Relaxed structures from a DFT study of the etch step (*N)2(*NH)SiCl + HF(g) + NH3(g) → (*N)2SiClF + *NH2 + NH3(g) (HF breaking the Si-N back bond (to *NH), with NH3 as the proton's relay) on β-Si3N4(0001) with 6.0 Cl and 6.0 NH per nm²

They can include metastable forms, forms that only their symmetry keeps from distorting, and reference structures, such as a clean host or a free molecule. Many lattices were held, and may come from another functional. Learned potentials proposed many of the starting structures, and made any amorphous part.

A slab (9 Cl, 1 F, 31 H, 61 N and 45 Si atoms), relaxed in r2SCAN+rVV10 with the first 60 atoms held:
147
Lattice="13.1581 0 0 -6.5791 11.3953 0 0 0 25" pbc="T T F"
H 10.907 0.976 6
H 6.859 1.361 6
H 1.971 1.461 6
H 4.328 4.775 6
H 0.28 5.159 6
H 8.55 5.26 6
H -2.251 8.573 6
H 6.859 8.958 6
H 1.971 9.058 6
H 4.546 1.866 6.36
H -0.657 2.727 6.36
H 9.269 3.005 6.359
H -2.033 5.664 6.36
H 5.922 6.525 6.36
H 2.689 6.803 6.359
H 4.546 9.463 6.36
H -0.657 10.323 6.36
H -3.89 10.602 6.359
N 8.772 0 7.197
Si 10.487 0.212 7.197
Si 7.731 1.379 7.197
Si 1.52 2.207 7.197
N -0.203 2.392 7.197
N 4.609 2.426 7.197
N 8.752 2.779 7.197
N 2.193 3.798 7.197
Si 3.908 4.011 7.197
Si 1.152 5.177 7.197
Si 8.099 6.006 7.197
N -1.97 6.225 7.197
N 6.376 6.191 7.197
N 2.173 6.577 7.197
N -4.386 7.597 7.197
Si -2.672 7.809 7.197
Si 7.731 8.975 7.197
Si 1.52 9.804 7.197
N -0.203 9.989 7.197
N 4.609 10.023 7.197
N -4.406 10.375 7.197
N 4.386 0 8.649
N 10.985 1.02 8.649
N 1.97 1.372 8.649
N 6.783 1.406 8.649
Si 5.059 1.591 8.649
Si -1.152 2.42 8.649
Si 9.251 3.586 8.649
N -2.193 3.799 8.649
N 4.406 4.818 8.649
N 0.203 5.205 8.649
N 8.549 5.171 8.649
Si -1.52 5.389 8.649
Si 5.427 6.218 8.649
Si 2.672 7.384 8.649
N 4.386 7.597 8.649
N -2.173 8.617 8.649
N 1.97 8.969 8.649
N 6.782 9.003 8.649
Si 5.059 9.188 8.649
Si -1.152 10.017 8.649
Si -3.908 11.183 8.649
N 8.772 0 10.104
Si 10.489 0.206 10.098
Si 7.736 1.383 10.097
Si 1.51 2.21 10.098
N -0.216 2.388 10.101
N 4.617 2.419 10.096
N 8.754 2.79 10.097
N 2.192 3.798 10.103
Si 3.908 4.004 10.097
Si 1.156 5.182 10.099
Si 8.093 6.007 10.098
N -1.962 6.216 10.098
N 6.366 6.187 10.097
N 2.176 6.587 10.095
N -4.386 7.596 10.106
Si -2.669 7.801 10.097
Si 7.737 8.98 10.096
Si 1.512 9.806 10.097
N -0.215 9.985 10.097
N 4.618 10.016 10.096
N -4.405 10.387 10.097
N 6.784 1.388 11.548
N 4.388 4.826 11.548
N -2.192 8.622 11.549
N 1.981 8.977 11.547
N 6.785 8.987 11.548
N 4.384 0.001 11.646
N 10.969 1.022 11.551
N 1.982 1.385 11.55
Si 5.069 1.589 11.556
Si -1.159 2.41 11.566
Si 9.25 3.596 11.557
N -2.192 3.796 11.647
N 0.207 5.189 11.55
N 8.563 5.182 11.55
Si -1.509 5.383 11.558
Si 5.419 6.211 11.555
Si 2.672 7.393 11.553
N 4.387 7.597 11.64
Si 5.068 9.183 11.553
Si -1.163 10.01 11.555
Si -3.911 11.197 11.555
N -0.144 2.385 12.936
N 4.582 2.484 12.919
N 8.721 2.724 12.921
N 6.436 6.192 12.92
N -2.004 6.275 12.921
N 2.151 6.523 12.916
N -0.147 9.984 12.921
N 4.575 10.069 12.919
N -4.439 10.323 12.919
Si 10.46 0.213 12.989
Si 7.735 1.355 12.988
Si 1.535 2.227 12.991
Si 3.882 4.02 12.988
Si 1.153 5.161 12.998
Si 8.115 6.018 12.993
Si -2.694 7.813 12.989
Si 7.739 8.952 12.982
Si 1.531 9.817 12.986
N 2.191 3.801 13.057
N 8.77 7.596 13.064
N 2.187 11.39 13.054
H 4.579 1.955 13.783
H -0.586 2.666 13.807
H 9.191 2.978 13.783
H -1.981 5.753 13.79
H 5.969 6.42 13.79
H 2.599 6.795 13.784
H 4.537 9.525 13.773
H -0.602 10.258 13.783
H -3.961 10.574 13.777
Cl 10.948 1.095 14.781
Cl 2.085 1.345 14.783
Cl 6.723 1.347 14.792
Cl 4.384 4.895 14.793
Cl 8.62 5.145 14.792
Cl 0.151 5.168 14.785
Cl -2.195 8.699 14.79
Cl 2.042 8.945 14.791
Cl 6.725 8.954 14.797
H 6.599 11.252 16.429
F -0.561 2.829 16.66
H -0.345 1.905 16.92
N -0.043 0.398 17.287
H 0.826 0.269 17.792
H 5.792 11.391 17.847

A slab (9 Cl, 1 F, 31 H, 61 N and 45 Si atoms), relaxed in r2SCAN+rVV10 with the first 60 atoms held:
147
Lattice="13.1581 0 0 -6.5791 11.3953 0 0 0 25" pbc="T T F"
H 10.907 0.976 6
H 6.859 1.361 6
H 1.971 1.461 6
H 4.328 4.775 6
H 0.28 5.159 6
H 8.55 5.26 6
H -2.251 8.573 6
H 6.859 8.958 6
H 1.971 9.058 6
H 4.546 1.866 6.36
H -0.657 2.727 6.36
H 9.269 3.005 6.359
H -2.033 5.664 6.36
H 5.922 6.525 6.36
H 2.689 6.803 6.359
H 4.546 9.463 6.36
H -0.657 10.323 6.36
H -3.89 10.602 6.359
N 8.772 0 7.197
Si 10.487 0.212 7.197
Si 7.731 1.379 7.197
Si 1.52 2.207 7.197
N -0.203 2.392 7.197
N 4.609 2.426 7.197
N 8.752 2.779 7.197
N 2.193 3.798 7.197
Si 3.908 4.011 7.197
Si 1.152 5.177 7.197
Si 8.099 6.006 7.197
N -1.97 6.225 7.197
N 6.376 6.191 7.197
N 2.173 6.577 7.197
N -4.386 7.597 7.197
Si -2.672 7.809 7.197
Si 7.731 8.975 7.197
Si 1.52 9.804 7.197
N -0.203 9.989 7.197
N 4.609 10.023 7.197
N -4.406 10.375 7.197
N 4.386 0 8.649
N 10.985 1.02 8.649
N 1.97 1.372 8.649
N 6.783 1.406 8.649
Si 5.059 1.591 8.649
Si -1.152 2.42 8.649
Si 9.251 3.586 8.649
N -2.193 3.799 8.649
N 4.406 4.818 8.649
N 0.203 5.205 8.649
N 8.549 5.171 8.649
Si -1.52 5.389 8.649
Si 5.427 6.218 8.649
Si 2.672 7.384 8.649
N 4.386 7.597 8.649
N -2.173 8.617 8.649
N 1.97 8.969 8.649
N 6.782 9.003 8.649
Si 5.059 9.188 8.649
Si -1.152 10.017 8.649
Si -3.908 11.183 8.649
Si 10.482 0.2 10.086
Si 7.738 1.373 10.091
N -0.21 2.376 10.085
N 4.623 2.427 10.091
N 8.756 2.78 10.091
N 2.192 3.79 10.116
Si 3.902 4.008 10.096
Si 1.158 5.172 10.101
Si 8.094 6.008 10.095
N -1.956 6.215 10.1
N 6.368 6.19 10.095
N 2.17 6.587 10.091
N -4.383 7.599 10.109
Si -2.664 7.801 10.098
Si 7.744 8.991 10.09
Si 1.504 9.8 10.097
N -0.221 9.982 10.101
N 4.619 10.016 10.093
N -4.411 10.405 10.106
N 2.192 11.384 10.097
Si 1.52 2.191 10.155
N 10.957 1.017 11.538
N 6.793 1.357 11.537
Si 5.078 1.605 11.549
Si -1.149 2.393 11.532
Si 9.258 3.584 11.546
N 4.357 4.861 11.533
N 8.566 5.169 11.541
Si 5.413 6.219 11.545
Si 2.669 7.387 11.548
N 6.775 8.965 11.533
Si 5.065 9.185 11.547
N -2.185 3.783 11.635
N 0.216 5.177 11.561
Si -1.5 5.37 11.553
N 4.382 7.607 11.643
N -2.192 8.622 11.553
N 1.974 8.972 11.55
Si -1.177 10.024 11.557
Si -3.934 11.23 11.58
N 4.376 0.018 11.653
N 1.961 1.407 11.65
N -0.163 2.349 12.899
N 4.737 2.588 12.888
N 8.726 2.712 12.91
N 6.436 6.189 12.908
N -2.015 6.258 12.911
N 2.164 6.51 12.91
Si 7.738 8.907 12.947
N -0.158 9.988 12.927
N 4.599 10.081 12.926
N -4.452 10.268 12.9
Si 10.452 0.209 12.963
Si 7.735 1.346 12.976
Si 3.891 4.038 12.979
Si 1.175 5.142 13.004
Si 8.11 5.992 12.982
Si -2.693 7.798 12.981
Si 1.517 9.809 12.984
N 2.211 3.785 13.129
N 8.771 7.564 13.07
N 2.188 11.379 13.055
Si 1.51 2.212 13.261
H -0.669 2.693 13.706
H -3.911 10.466 13.735
H 4.739 2.062 13.754
H 9.164 2.991 13.779
H -1.983 5.742 13.782
H 5.958 6.341 13.788
H 2.64 6.76 13.768
H 4.474 9.509 13.753
H -0.608 10.296 13.781
Cl 2.94 1.037 14.591
Cl 10.913 1.1 14.803
Cl 6.755 1.332 14.802
Cl 4.4 4.942 14.793
Cl 8.594 5.116 14.796
Cl 0.14 5.292 14.787
Cl -2.197 8.673 14.794
Cl 2.05 8.934 14.787
Cl 6.708 8.888 14.795
F 0.894 2.463 14.974
H -6.224 10.991 15.709
H 0.627 1.292 15.775
N 0.464 0.389 16.354
H 1.283 0.226 16.934
H 12.781 0.469 16.919

A slab (9 Cl, 1 F, 31 H, 61 N and 45 Si atoms), relaxed in r2SCAN+rVV10 with the first 60 atoms held:
147
Lattice="13.1581 0 0 -6.5791 11.3953 0 0 0 25" pbc="T T F"
H 10.907 0.976 6
H 6.859 1.361 6
H 1.971 1.461 6
H 4.328 4.775 6
H 0.28 5.159 6
H 8.55 5.26 6
H -2.251 8.573 6
H 6.859 8.958 6
H 1.971 9.058 6
H 4.546 1.866 6.36
H -0.657 2.727 6.36
H 9.269 3.005 6.359
H -2.033 5.664 6.36
H 5.922 6.525 6.36
H 2.689 6.803 6.359
H 4.546 9.463 6.36
H -0.657 10.323 6.36
H -3.89 10.602 6.359
N 8.772 0 7.197
Si 10.487 0.212 7.197
Si 7.731 1.379 7.197
Si 1.52 2.207 7.197
N -0.203 2.392 7.197
N 4.609 2.426 7.197
N 8.752 2.779 7.197
N 2.193 3.798 7.197
Si 3.908 4.011 7.197
Si 1.152 5.177 7.197
Si 8.099 6.006 7.197
N -1.97 6.225 7.197
N 6.376 6.191 7.197
N 2.173 6.577 7.197
N -4.386 7.597 7.197
Si -2.672 7.809 7.197
Si 7.731 8.975 7.197
Si 1.52 9.804 7.197
N -0.203 9.989 7.197
N 4.609 10.023 7.197
N -4.406 10.375 7.197
N 4.386 0 8.649
N 10.985 1.02 8.649
N 1.97 1.372 8.649
N 6.783 1.406 8.649
Si 5.059 1.591 8.649
Si -1.152 2.42 8.649
Si 9.251 3.586 8.649
N -2.193 3.799 8.649
N 4.406 4.818 8.649
N 0.203 5.205 8.649
N 8.549 5.171 8.649
Si -1.52 5.389 8.649
Si 5.427 6.218 8.649
Si 2.672 7.384 8.649
N 4.386 7.597 8.649
N -2.173 8.617 8.649
N 1.97 8.969 8.649
N 6.782 9.003 8.649
Si 5.059 9.188 8.649
Si -1.152 10.017 8.649
Si -3.908 11.183 8.649
N 8.77 -0.001 10.105
Si 10.486 0.202 10.095
Si 7.733 1.386 10.101
Si 1.512 2.213 10.084
N -0.213 2.393 10.088
N 4.621 2.416 10.102
N 8.752 2.791 10.093
N 2.196 3.802 10.111
Si 3.914 3.999 10.099
Si 1.16 5.186 10.096
Si 8.09 6.011 10.096
N -1.956 6.222 10.093
N 6.361 6.184 10.1
N 2.18 6.59 10.1
N -4.386 7.598 10.103
Si -2.668 7.806 10.102
Si 7.738 8.984 10.101
Si 1.508 9.806 10.1
N -0.217 9.986 10.1
N 4.618 10.012 10.099
N -4.402 10.388 10.103
N 10.971 1.025 11.541
N 1.978 1.389 11.525
Si -1.173 2.419 11.535
Si 9.251 3.608 11.544
N 8.557 5.189 11.549
Si -1.507 5.385 11.546
N 6.791 1.404 11.559
Si 5.073 1.58 11.566
N -2.194 3.805 11.614
N 4.396 4.806 11.564
N 0.213 5.189 11.551
Si 5.419 6.207 11.563
Si 2.671 7.402 11.559
N -2.184 8.617 11.557
N 1.973 8.981 11.557
N 6.797 8.997 11.56
Si 5.079 9.186 11.56
Si -1.163 10.01 11.563
Si -3.91 11.198 11.568
N -2.194 11.394 11.634
N 4.389 7.596 11.65
Si 1.508 2.22 12.943
N -0.16 2.423 12.895
N 4.55 2.436 12.947
N 8.757 2.732 12.906
N 6.436 6.19 12.927
N -2.011 6.257 12.911
N 2.152 6.517 12.922
N -0.15 10.013 12.933
N 4.583 10.08 12.92
Si 10.467 0.222 12.983
Si 7.752 1.378 13.001
Si 3.886 3.984 12.993
Si 1.164 5.153 12.988
Si 8.119 6.039 12.987
Si -2.68 7.808 13.006
Si 7.754 8.982 13.007
Si 1.527 9.834 12.995
N -4.437 10.367 12.962
N 8.777 0.007 13.055
N 2.189 3.784 13.109
N -4.381 7.613 13.059
H 4.495 1.869 13.795
H -0.62 2.68 13.759
H 9.177 3.029 13.778
H -2.027 5.723 13.772
H 5.999 6.536 13.773
H 2.594 6.802 13.789
H 4.579 9.554 13.786
H -0.61 10.314 13.788
H -3.99 10.662 13.833
F 1.864 1.421 14.269
Cl 10.984 1.1 14.789
Cl 6.801 1.436 14.8
Cl 4.403 4.88 14.806
Cl 0.15 5.163 14.807
Cl 8.628 5.158 14.79
Cl -2.146 8.618 14.801
Cl 2.052 8.947 14.79
Cl 6.713 8.937 14.795
Cl 3.969 0.328 16.044
H 2.705 3.42 16.025
H 3.087 1.699 16.409
H 1.461 2.428 16.481
N 2.435 2.658 16.649
H 2.563 2.95 17.613

A slab (9 Cl, 1 F, 31 H, 61 N and 45 Si atoms), relaxed in r2SCAN+rVV10 with the first 60 atoms held:
147
Lattice="13.1581 0 0 -6.5791 11.3953 0 0 0 25" pbc="T T F"
H 10.907 0.976 6
H 6.859 1.361 6
H 1.971 1.461 6
H 4.328 4.775 6
H 0.28 5.159 6
H 8.55 5.26 6
H -2.251 8.573 6
H 6.859 8.958 6
H 1.971 9.058 6
H 4.546 1.866 6.36
H -0.657 2.727 6.36
H 9.269 3.005 6.359
H -2.033 5.664 6.36
H 5.922 6.525 6.36
H 2.689 6.803 6.359
H 4.546 9.463 6.36
H -0.657 10.323 6.36
H -3.89 10.602 6.359
N 8.772 0 7.197
Si 10.487 0.212 7.197
Si 7.731 1.379 7.197
Si 1.52 2.207 7.197
N -0.203 2.392 7.197
N 4.609 2.426 7.197
N 8.752 2.779 7.197
N 2.193 3.798 7.197
Si 3.908 4.011 7.197
Si 1.152 5.177 7.197
Si 8.099 6.006 7.197
N -1.97 6.225 7.197
N 6.376 6.191 7.197
N 2.173 6.577 7.197
N -4.386 7.597 7.197
Si -2.672 7.809 7.197
Si 7.731 8.975 7.197
Si 1.52 9.804 7.197
N -0.203 9.989 7.197
N 4.609 10.023 7.197
N -4.406 10.375 7.197
N 4.386 0 8.649
N 10.985 1.02 8.649
N 1.97 1.372 8.649
N 6.783 1.406 8.649
Si 5.059 1.591 8.649
Si -1.152 2.42 8.649
Si 9.251 3.586 8.649
N -2.193 3.799 8.649
N 4.406 4.818 8.649
N 0.203 5.205 8.649
N 8.549 5.171 8.649
Si -1.52 5.389 8.649
Si 5.427 6.218 8.649
Si 2.672 7.384 8.649
N 4.386 7.597 8.649
N -2.173 8.617 8.649
N 1.97 8.969 8.649
N 6.782 9.003 8.649
Si 5.059 9.188 8.649
Si -1.152 10.017 8.649
Si -3.908 11.183 8.649
Si 10.503 0.198 10.101
Si 7.742 1.372 10.09
Si 1.52 2.191 10.137
N -0.22 2.398 10.11
N 4.62 2.428 10.083
N 8.756 2.782 10.092
N 2.186 3.787 10.112
Si 3.9 4.004 10.095
Si 1.154 5.17 10.098
Si 8.08 6.009 10.098
N -1.959 6.227 10.086
N 6.354 6.174 10.104
N 2.169 6.58 10.089
N 8.767 7.594 10.105
Si -2.674 7.808 10.095
Si 7.739 8.986 10.1
Si 1.513 9.8 10.099
N -0.21 9.989 10.094
N 4.629 10.014 10.102
N -4.392 10.38 10.094
N 2.209 11.389 10.109
N 6.796 1.375 11.533
Si 5.085 1.603 11.535
Si -1.221 2.453 11.512
Si 9.215 3.604 11.549
Si -1.519 5.412 11.544
Si 2.683 7.384 11.54
N -2.181 8.618 11.541
N 1.969 8.958 11.549
Si -1.168 10.018 11.548
N 4.398 0.02 11.614
N 11.001 1.016 11.577
N 1.941 1.356 11.597
N 10.929 3.83 11.608
N 4.335 4.825 11.554
N 0.199 5.163 11.56
N 8.532 5.18 11.551
Si 5.398 6.186 11.563
N 4.394 7.594 11.628
N 6.8 9.004 11.561
Si 5.084 9.175 11.558
Si -3.895 11.188 11.559
N 4.666 2.527 12.885
N 8.73 2.706 12.909
N 6.412 6.172 12.931
N -2.029 6.283 12.903
N 2.204 6.471 12.891
N -0.161 9.983 12.921
N 4.557 10.049 12.92
N -4.281 10.23 12.909
Si 10.435 0.181 12.99
Si 7.726 1.346 12.982
N -0.292 2.615 13.036
Si 3.812 3.973 12.984
Si 1.196 5.128 12.984
Si 8.089 6.016 12.996
Si -2.712 7.833 12.989
Si 7.763 8.965 12.999
Si 1.513 9.797 12.985
N 2.171 11.373 13.038
N 2.109 3.682 13.111
N 8.757 7.579 13.068
Si 1.474 1.987 13.188
H -0.452 3.547 13.418
F 0.622 0.626 13.674
H 4.598 1.969 13.729
H -0.75 2.034 13.754
H 9.138 3.011 13.784
H -2.059 5.752 13.765
H 5.941 6.396 13.8
H 2.655 6.739 13.758
H 4.564 9.519 13.783
H -0.623 10.247 13.784
H -3.991 10.643 13.792
Cl 10.875 1.039 14.82
Cl 6.736 1.349 14.789
Cl 4.317 4.893 14.782
Cl 8.609 5.123 14.791
Cl 0.159 5.347 14.768
Cl -2.17 8.642 14.809
Cl 2.024 8.909 14.778
Cl 6.742 8.996 14.792
Cl 2.774 1.427 14.876
N 0.137 2.487 16.154
H 0.286 1.508 16.378
H 0.979 2.976 16.441
H -0.615 2.822 16.749

A slab (9 Cl, 1 F, 31 H, 61 N and 45 Si atoms), relaxed in r2SCAN+rVV10 with the first 60 atoms held:
147
Lattice="13.1581 0 0 -6.5791 11.3953 0 0 0 25" pbc="T T F"
H 10.907 0.976 6
H 6.859 1.361 6
H 1.971 1.461 6
H 4.328 4.775 6
H 0.28 5.159 6
H 8.55 5.26 6
H -2.251 8.573 6
H 6.859 8.958 6
H 1.971 9.058 6
H 4.546 1.866 6.36
H -0.657 2.727 6.36
H 9.269 3.005 6.359
H -2.033 5.664 6.36
H 5.922 6.525 6.36
H 2.689 6.803 6.359
H 4.546 9.463 6.36
H -0.657 10.323 6.36
H -3.89 10.602 6.359
N 8.772 0 7.197
Si 10.487 0.212 7.197
Si 7.731 1.379 7.197
Si 1.52 2.207 7.197
N -0.203 2.392 7.197
N 4.609 2.426 7.197
N 8.752 2.779 7.197
N 2.193 3.798 7.197
Si 3.908 4.011 7.197
Si 1.152 5.177 7.197
Si 8.099 6.006 7.197
N -1.97 6.225 7.197
N 6.376 6.191 7.197
N 2.173 6.577 7.197
N -4.386 7.597 7.197
Si -2.672 7.809 7.197
Si 7.731 8.975 7.197
Si 1.52 9.804 7.197
N -0.203 9.989 7.197
N 4.609 10.023 7.197
N -4.406 10.375 7.197
N 4.386 0 8.649
N 10.985 1.02 8.649
N 1.97 1.372 8.649
N 6.783 1.406 8.649
Si 5.059 1.591 8.649
Si -1.152 2.42 8.649
Si 9.251 3.586 8.649
N -2.193 3.799 8.649
N 4.406 4.818 8.649
N 0.203 5.205 8.649
N 8.549 5.171 8.649
Si -1.52 5.389 8.649
Si 5.427 6.218 8.649
Si 2.672 7.384 8.649
N 4.386 7.597 8.649
N -2.173 8.617 8.649
N 1.97 8.969 8.649
N 6.782 9.003 8.649
Si 5.059 9.188 8.649
Si -1.152 10.017 8.649
Si -3.908 11.183 8.649
Si 10.503 0.198 10.1
Si 7.742 1.372 10.09
Si 1.52 2.191 10.138
N -0.22 2.398 10.11
N 4.62 2.428 10.083
N 8.756 2.782 10.091
N 2.186 3.787 10.113
Si 3.9 4.004 10.096
Si 1.154 5.17 10.098
Si 8.08 6.009 10.098
N -1.959 6.227 10.086
N 6.354 6.175 10.103
N 2.169 6.58 10.089
N 8.767 7.595 10.105
Si -2.674 7.809 10.095
Si 7.739 8.986 10.1
Si 1.513 9.8 10.099
N -0.21 9.989 10.094
N 4.629 10.014 10.102
N -4.392 10.381 10.094
N 2.209 11.388 10.109
N 6.797 1.374 11.533
Si 5.085 1.603 11.536
Si -1.221 2.453 11.511
Si 9.215 3.604 11.548
Si -1.519 5.412 11.543
Si 2.683 7.384 11.54
N -2.181 8.619 11.541
N 1.969 8.958 11.549
Si -1.168 10.019 11.549
N 4.397 0.021 11.614
N 11.002 1.016 11.576
N 1.939 1.356 11.599
N 10.929 3.83 11.607
N 4.334 4.825 11.554
N 0.2 5.162 11.561
N 8.532 5.18 11.551
Si 5.398 6.186 11.563
N 4.394 7.594 11.628
N 6.8 9.003 11.561
Si 5.084 9.175 11.558
Si -3.895 11.188 11.559
N 4.669 2.53 12.884
N 8.73 2.706 12.908
N 6.412 6.172 12.931
N -2.03 6.283 12.903
N 2.205 6.47 12.891
N -0.161 9.984 12.921
N 4.558 10.05 12.919
N -4.283 10.23 12.91
Si 10.435 0.182 12.99
Si 7.727 1.346 12.982
N -0.292 2.615 13.035
Si 3.813 3.974 12.985
Si 1.197 5.127 12.985
Si 8.09 6.015 12.996
Si -2.712 7.833 12.989
Si 7.763 8.965 12.999
Si 1.513 9.797 12.985
N 2.172 11.372 13.038
N 2.109 3.682 13.114
N 8.757 7.578 13.068
Si 1.475 1.987 13.192
H -0.454 3.546 13.417
F 0.625 0.629 13.683
H 4.604 1.972 13.729
H -0.749 2.033 13.752
H 9.136 3.012 13.784
H -2.059 5.753 13.765
H 5.942 6.397 13.8
H 2.655 6.739 13.758
H 4.565 9.52 13.783
H -0.622 10.248 13.784
H -3.993 10.644 13.792
Cl 10.875 1.038 14.82
Cl 6.738 1.348 14.789
Cl 4.318 4.894 14.783
Cl 8.609 5.123 14.791
Cl 0.157 5.351 14.767
Cl -2.171 8.643 14.809
Cl 2.026 8.908 14.777
Cl 6.742 8.996 14.792
Cl 2.788 1.42 14.872
N 0.163 2.489 16.122
H 0.3 1.51 16.352
H 1.002 2.973 16.425
H -0.599 2.832 16.698

A slab (9 Cl, 1 F, 31 H, 61 N and 45 Si atoms), relaxed in r2SCAN+rVV10 with the first 60 atoms held:
147
Lattice="13.1581 0 0 -6.5791 11.3953 0 0 0 25" pbc="T T F"
H 10.907 0.976 6
H 6.859 1.361 6
H 1.971 1.461 6
H 4.328 4.775 6
H 0.28 5.159 6
H 8.55 5.26 6
H -2.251 8.573 6
H 6.859 8.958 6
H 1.971 9.058 6
H 4.546 1.866 6.36
H -0.657 2.727 6.36
H 9.269 3.005 6.359
H -2.033 5.664 6.36
H 5.922 6.525 6.36
H 2.689 6.803 6.359
H 4.546 9.463 6.36
H -0.657 10.323 6.36
H -3.89 10.602 6.359
N 8.772 0 7.197
Si 10.487 0.212 7.197
Si 7.731 1.379 7.197
Si 1.52 2.207 7.197
N -0.203 2.392 7.197
N 4.609 2.426 7.197
N 8.752 2.779 7.197
N 2.193 3.798 7.197
Si 3.908 4.011 7.197
Si 1.152 5.177 7.197
Si 8.099 6.006 7.197
N -1.97 6.225 7.197
N 6.376 6.191 7.197
N 2.173 6.577 7.197
N -4.386 7.597 7.197
Si -2.672 7.809 7.197
Si 7.731 8.975 7.197
Si 1.52 9.804 7.197
N -0.203 9.989 7.197
N 4.609 10.023 7.197
N -4.406 10.375 7.197
N 4.386 0 8.649
N 10.985 1.02 8.649
N 1.97 1.372 8.649
N 6.783 1.406 8.649
Si 5.059 1.591 8.649
Si -1.152 2.42 8.649
Si 9.251 3.586 8.649
N -2.193 3.799 8.649
N 4.406 4.818 8.649
N 0.203 5.205 8.649
N 8.549 5.171 8.649
Si -1.52 5.389 8.649
Si 5.427 6.218 8.649
Si 2.672 7.384 8.649
N 4.386 7.597 8.649
N -2.173 8.617 8.649
N 1.97 8.969 8.649
N 6.782 9.003 8.649
Si 5.059 9.188 8.649
Si -1.152 10.017 8.649
Si -3.908 11.183 8.649
Si 10.504 0.214 10.116
Si 7.725 1.377 10.1
N -0.211 2.384 10.139
N 4.618 2.421 10.081
N 8.723 2.785 10.081
N 2.197 3.793 10.145
Si 3.909 4.005 10.09
Si 1.152 5.176 10.1
Si 8.083 6.011 10.094
N -1.962 6.243 10.073
N 6.36 6.201 10.091
N 2.182 6.572 10.085
N 8.768 7.594 10.108
Si -2.675 7.811 10.092
Si 7.726 8.969 10.096
Si 1.523 9.789 10.109
N -0.203 9.975 10.095
N 4.616 10.016 10.099
N -4.399 10.357 10.076
N 2.198 11.393 10.139
Si 1.527 2.191 10.153
Si 5.045 1.558 11.512
Si 9.204 3.615 11.521
N 10.885 3.854 11.474
N 4.415 4.822 11.536
N 0.185 5.181 11.527
Si -1.528 5.4 11.514
Si -3.876 11.134 11.519
N 11.01 1.029 11.584
N 2.109 1.352 11.554
N 6.765 1.422 11.566
Si -1.218 2.497 11.576
N 8.498 5.181 11.553
Si 5.421 6.228 11.55
Si 2.656 7.334 11.57
N 4.371 7.591 11.648
N -2.183 8.606 11.551
N 1.964 8.933 11.565
N 6.782 8.99 11.553
Si 5.059 9.176 11.557
Si -1.138 9.977 11.557
N -2.164 11.359 11.615
N 4.352 2.423 12.863
N 8.756 2.712 12.895
N 6.421 6.228 12.926
N -2.025 6.251 12.902
N 2.196 6.316 12.869
N -0.136 9.984 12.932
N 4.556 10.055 12.918
N -4.368 10.276 12.903
Si 10.471 0.209 13.014
Si 7.753 1.355 12.983
Si 3.838 4.105 12.978
Si 1.073 4.979 13.012
Si 8.095 6.024 12.997
Si -2.697 7.799 12.994
Si 7.746 8.956 12.989
Si 1.541 9.798 12.996
N -0.554 2.991 13.101
N 8.767 7.588 13.07
N 2.189 11.382 13.073
Si 2.308 1.956 13.212
N 2.187 3.677 13.188
H -1.313 3.464 13.578
H 4.822 2.12 13.72
F 0.99 1.184 13.78
H -0.176 2.352 13.785
H 9.19 3.003 13.763
H -1.916 5.764 13.785
H 5.97 6.57 13.766
H 2.52 6.663 13.767
H 4.546 9.52 13.778
H -0.603 10.277 13.783
H -3.924 10.562 13.772
Cl 10.984 1.021 14.821
Cl 6.706 1.44 14.757
Cl 4.512 4.819 14.778
Cl 8.592 5.12 14.788
Cl 0.215 5.403 14.849
Cl -2.162 8.643 14.796
Cl 2.063 8.857 14.758
Cl 6.735 8.996 14.79
Cl 3.226 1.15 15.047
N 0.314 2.438 16.4
H 0.532 1.448 16.46
H 1.197 2.926 16.511
H -0.248 2.669 17.214
